DFT results

| formula | case | theory | shortest bond length N-N [Å] | longest bond length N-N [Å] | bond length N-Hf (to the surface) [Å] | height above the adsorbate-free surface's top heavy atom [Å] |
|---|---|---|---|---|---|---|
| hydroxylated monoclinic HfO2 (-111) facet with 2.3 terminal OH and 2.3 μ-OH groups per nm² | N atom (bonded to 2 N, and to Hf of the surface) of intact adsorbed benzotriazole, adsorbate coverage of 0.76 per nm² | r2SCAN+rVV10 | 1.30 | 1.34 | 2.42 | 0.6 |